Simulation summary

According to transition-state theory with Eckart tunneling on r2SCAN-D4//ωB97X-D3(BJ), the gas-phase protolysis Al(CH3CH(CH3)O)(CH3)2 + PH3 → Al(CH3CH(CH3)O)(CH3)(PH2) + CH4 (remark: the same calculation in ωB97M-V missed its lab check on rates) has a log₁₀ of the rate coefficient in cm³ molecule⁻¹ s⁻¹ at 100 °C in the high-pressure limit of -25.1, a log₁₀ of the rate coefficient in cm³ molecule⁻¹ s⁻¹ at 200 °C in the high-pressure limit of -22.9, a log₁₀ of the rate coefficient in cm³ molecule⁻¹ s⁻¹ at 300 °C in the high-pressure limit of -21.4 and a log₁₀ of the rate coefficient in cm³ molecule⁻¹ s⁻¹ at 400 °C in the high-pressure limit of -20.3.